With CCSD(T)//ωB97X-D3(BJ), we obtain for the gas-phase dissociation TiCp(NH2)2 → Ti(NH2)2 + Cp (remark: not checked against measurements) a bond dissociation energy (BDE) at 0 K of 4.50 eV.

Calculations on a Ga atom (neighbours O at 1.90, 1.93, 1.94 and 1.99 Å; H at 1.67 Å; nearest metal Ga at 2.94 Å; 1.67 Å from the defect) at an O vacancy holding two H (charge 0; as two H on metals; the missing O was bonded to 3 Ga; nearest metals Ga at 2.0 Å, Ga at 2.1 Å, Ga at 2.5 Å, Ga at 3.4 Å and In at 3.5 Å) in a-In-Ga-O (cation ratio In:Ga = 1:5) with DFT (r2SCAN) (remark: not checked against measurements; a learned potential made the glass; with the core hole its sign may differ) yield an initial-state Ga 1s binding energy relative to the average for gallium in the defect-free film of 0.48 eV and an initial-state Ga 1s core-level shift (CLS) from the same atom's binding energy in the pristine structure of -0.37 eV.

Calculations on I on the Te site neighboring a missing Cd atom in zincblende cadmium telluride (charge -1, atom: Te with 3 Cd at 2.77 to 2.79 Å, 2.5 Å from the defect) with r2SCAN ΔSCF (remark: such values missed their lab check, which had only other elements) yield a Te 3d core-level shift relative to the perfect crystal of -0.72 eV, a Te 3d BE shift due to initial-state effects, relative to the perfect lattice of -0.74 eV and a final-state relaxation contribution to the Te 3d BE shift from the perfect-lattice value of 0.02 eV.

With transition-state theory on RPBE//r2SCAN+rVV10, we obtain for the etch step (*N)2(*NH)SiF + HF(g) → (*N)2SiF2···*NH2 (HF adding across the Si-N back bond (to *NH); biaxially strained by +4%) on β-Si3N4(0001) with 6.0 NH2 and 6.0 NH per nm² (1.62 nm² cell) (remark: r2SCAN+rVV10 missed its lab check on barriers; a higher saddle may lie on the way) a log₁₀[k(25 °C)/s⁻¹] for reaction from the adsorbed complex of -14.3, a log₁₀[k(250 °C)/s⁻¹] for reaction from the adsorbed complex of -2.8 and a log₁₀[k(600 °C)/s⁻¹] for reaction from the adsorbed complex of 3.2.

With DFT (r2SCAN), we obtain for a Si vacancy near the 4H-SiC/nitrided SiO2 interface, polar faces (0.6 Å into the 4H-SiC from interface 1, the Si face, (0001), of 4H-SiC against nitrided SiO2, at a site bonded to 3 C + 1 N) (remark: one site in one model; shallow levels aren't counted; the defect moves or rebonds away from this site; a broken-symmetry spin state) a thermodynamically stable charge state with E_F at the 4H-SiC valence band maximum of 2 e and a q(E_F = E_C), 4H-SiC of -2 e.

With HSE06 on r2SCAN geometries, we obtain for an H atom (of a hydroxyl; nearest O at 1.027 and 1.59 Å; its O has Ga at 1.91 Å (which has 4 O), Zn at 2.03 Å (4 O), Zn at 2.12 Å (4 O)) at interstitial H (charge -1; as a hydroxyl; nearest metals Zn at 2.5 Å, Ga at 2.5 Å, Zn at 2.5 Å, Ga at 2.6 Å and Ga at 3.0 Å) in amorphous Ga-Zn oxide (Ga:Zn = 1:1) (remark: such values missed their lab check, which had only other elements; a learned potential made the glass; metals trap two of the electrons; includes a lasting rearrangement of the glass) a quadrupolar coupling C_Q(²H) of 0.140 MHz and an EFG tensor asymmetry of 0.03.

Calculations on a shorted thin-film capacitor of wurtzite-structured Zn0.67Mg0.33O(0001) with Al-terminated NiAl(001) as top and bottom electrodes (8-cation-plane film, minority cations ordered in zigzag chains, CsCl-prototype NiAl strained to the film's in-plane lattice, single domain) with RPBE on r2SCAN+rVV10 geometries (remark: the same calculation in r2SCAN+rVV10 missed its lab check; an interface reacted; sensitive to the k-mesh; carriers spilled into the film in r2SCAN+rVV10, so barriers and fields reflect a pinned band edge, not the interface; includes any change in the interface's bonding) yield an electron barrier with polarization pointing away from the electrode minus that with it pointing toward the electrode of -0.35 eV.

With HISS, we obtain for a B interstitial in BN (boron nitride) [F-43m] (net magnetization 1 μB (q = +2), 0 μB (q = +1)) (remark: one charge is never the lowest (negative U); such values missed their lab check) an energy released on relaxing charge state +2 from the equilibrium geometry of charge state +1 to its own of 1.27 eV and an energy released on relaxing charge state +1 from the equilibrium geometry of charge state +2 to its own of 3.09 eV.

With optB88-vdW//rev-vdW-DF2, we obtain for the reaction RhCl(CO)2* → Rh(CO)2* + Cl* on Si-terminated MnP-type RhSi(011) (axes b < a < c) precovered with 7.6 Cl per nm² (1.58 nm² cell) (remark: the same calculation in rev-vdW-DF2 missed its lab check on clean surfaces' barriers; the layer rearranges into a higher form than its reference, and a lower one may exist; any barrier to entering the layer is left out) a transition-state energy relative to the gas-phase reactant of -1.87 eV.

Calculations on Zn diffusion via vacancies in Mo3Si (trimolybdenum silicide) [Pm-3n] (occupying the Mo lattice site, associated with a missing Mo atom) with optB86b-vdW on r2SCAN geometries (remark: not checked against measurements) yield a vacancy–solute binding energy, positive for attraction of 0.69 eV.

Calculations on adsorbed MoCl5 on bare Ti(0001) (undissociated, 0.84 molecules/nm²) with rev-vdW-DF2 (remark: the same calculation in r2SCAN+rVV10 missed its lab check; the program warned about an electronic state; at best metastable, as a reacted form is lower in r2SCAN+rVV10) yield an adsorption energy (negative if bound) of -8.90 eV.

Calculations on interstitial O in amorphous In-Zn oxide (In:Zn = 1:3) (at a site where it rests at charge 0 as a peroxide ion, with O bonded to Zn at 1.98 Å, Zn at 2.04 Å, Zn at 2.42 Å, and O bonded to Zn at 1.98 Å, Zn at 2.04 Å, Fermi level at the conduction band minimum, against ½O2) with hybrid DFT (HSE06) (remark: a learned potential made the glass; not checked against measurements, and a related check on crystals missed; a single hole may be bound too weakly; one site in one model; includes a lasting rearrangement of the glass) yield a charged-state formation energy (q = -1) of 0.65 eV.

Calculations on a bilayer of GaSe-type Ga2SSe (S-Ga-Ga-Se from the bottom) on HfS2 in AbC CbbC stacking (atomic planes listed from the bottom, A/B/C for anions, layers strained to share one in-plane unit cell) with HSE06-D3(BJ) on r2SCAN+rVV10 geometries (remark: not checked against measurements) yield an electrostatic potential of the top vacuum region relative to the bottom one of 281.1 mV.

Calculations on HfO2:Mg (Pca2₁, 6.25% cation-site substitution, 3.12% of O sites vacant for charge balance) ((001) layer strained biaxially by -2%, random alloy modelled by a single Hf30Mg2O62 SQS, no domain walls, long axis as 1 and polarization direction as 3, fluorite taken as the nonpolar reference) with r2SCAN+rVV10 (remark: not checked against measurements) yield an elastic tensor component C11 of 406 GPa, an elastic tensor component C22 of 411 GPa, an elastic tensor component C33 of 435 GPa, an elastic tensor component C23 of 156 GPa, an elastic tensor component C13 of 126 GPa and an elastic tensor component C12 of 195 GPa.

Calculations on HCOOH* + F* → HCOO* + HF* on Mo(321) (10.8 F/nm² precoverage) (simulation cell of 1.11 nm² in the surface plane) with harmonic transition-state theory on optB88-vdW//rev-vdW-DF2 (remark: the same calculation in rev-vdW-DF2 missed its lab check on clean surfaces' barriers) yield a base-10 logarithm of the per-site forward rate constant in s⁻¹ at 200 °C and unit coverages of 4.3, a base-10 logarithm of the per-site forward rate constant in s⁻¹ at 300 °C and unit coverages of 5.6, a base-10 logarithm of the per-site forward rate constant in s⁻¹ at 400 °C and unit coverages of 6.6 and a log10(k_rev/s⁻¹) at 300 °C, per site at unit coverages of 5.8.

With transition-state theory with Eckart tunneling on ωB97M-V//ωB97X-D3(BJ), we obtain for the gas-phase protolysis AlH(CH3O)(CH3) + CH3OH → AlH(CH3O)2 + CH4 (remark: this method missed its lab check on rates; overstated, as the saddle lies below the reactants) a log₁₀ of the rate coefficient in cm³ molecule⁻¹ s⁻¹ at 100 °C in the high-pressure limit of -13.1, a log₁₀ of the rate coefficient in cm³ molecule⁻¹ s⁻¹ at 200 °C in the high-pressure limit of -13.4, a log₁₀ of the rate coefficient in cm³ molecule⁻¹ s⁻¹ at 300 °C in the high-pressure limit of -13.6 and a log₁₀ of the rate coefficient in cm³ molecule⁻¹ s⁻¹ at 400 °C in the high-pressure limit of -13.6.